First-principles data

Compound & System & Functional & Remark & Result \\
\hline
gaseous ZnO & name: zinc monoxide & CCSD(T)//ωB97X-D3(BJ) & the neutral has a lower form & adiabatic electron affinity 2.48 eV \\
gaseous CF2ClBr & name: bromochlorodifluoromethane & ωB97M-V//ωB97X-D3(BJ) & not checked against measurements & adiabatic electron affinity 1.02 eV; anion vertical detachment energy 3.01 eV \\
gaseous CF3CF2CHF & - & ωB97M-V//ωB97X-D3(BJ) & not checked against measurements & adiabatic electron affinity 1.75 eV \\
gaseous Mo(EtCp)H2 & name: (ethylcyclopentadienyl)dihydridomolybdenum & ωB97M-V//ωB97X-D3(BJ) & not checked against measurements; a ground state's spin is unsure & adiabatic electron affinity 1.07 eV; anion vertical detachment energy 1.24 eV \\
gaseous SiPhF & name: fluoro(phenyl)silicon & ωB97M-V//ωB97X-D3(BJ) & not checked against measurements & adiabatic electron affinity 0.73 eV \\
gaseous SO2H2 & name: dihydridodioxosulfur & PBE0-D3(BJ)//ωB97X-D3(BJ) & this method's mean absolute error is over its lab check's limit; the ion is at best metastable; a dipole-bound anion wouldn't show in this basis & adiabatic electron affinity 0.01 eV \\
gaseous CF3CHFCHF2 & name: 1,1,1,2,3,3-hexafluoropropane & CCSD(T)//ωB97X-D3(BJ) & not checked against measurements & adiabatic electron affinity (the anion is much stretched) -0.04 eV; anion vertical detachment energy (the anion is much stretched) 3.04 eV \\
gaseous Ir(EtCp)(C2H4)2 & name: (ethylcyclopentadienyl)bis(ethylene)iridium & B2GP-PLYP-D3(BJ)//ωB97X-D3(BJ) & not checked against measurements; the ion is at best metastable & adiabatic electron affinity -0.57 eV; anion vertical detachment energy 0.32 eV \\